r²SCAN+SOC predicts that an IrPt$_{8}$(001) slab (space group #139) (3.9 Å thick) (remark: doubtful: it includes the strain energy of another functional's geometry) has a surface energy σ of 2.10 J/m^2.

PBEsol predicts that Cs$_{2}$AgAs (space group #63) has a calculated maximum bandgap in the neighbourhood of the Fermi energy of 0.942 eV and a calculated energy separation between the highest filled and lowest empty states of 0.942 eV.

r2SCAN gives orthorhombic gadolinium nickelate a mean density of states in a window of roughly ±0.4 eV centred on E$_{F}$ of 0.127 states/eV per atom, a spin polarisation near the Fermi level of 98.35 % and a maximum atom-resolved spin moment of 6.922 μB.

HSE12s gives C (carbon) (space group #191) a calculated energy separation between the highest filled and lowest empty states of 0.000 eV.

r2SCAN predicts that the (010) surface of HfNbNiSi2 (space group C2/m) (5.7 Å film) has a surface energy σ of 2.55 J/m^2.

r²SCAN+rVV10 gives a wolframite-type iron tungstate(001) slab (4.9 Å thick) a calculated E$_{gap}$ of 0.53 eV.

r2SCAN gives the neutral V$_{Pt}$ defect in Co$_{2}$Pt (space group #62) (cell size N$_{atoms}$ = 24) a mean density of states in a window of roughly ±0.4 eV centred on E$_{F}$ of 0.814 states/eV per atom, a spin polarisation near the Fermi level of -69.11 %, a cell spin magnetic moment of 34.05 μB and a maximum atom-resolved spin moment of 2.159 μB.

optPBE-vdW predicts that PtNiCu$_{2}$ (space group #123) has a mean density of states in a window of roughly ±0.4 eV centred on E$_{F}$ of 1.337 states/eV per atom and a maximum atom-resolved spin moment of 0.000 μB.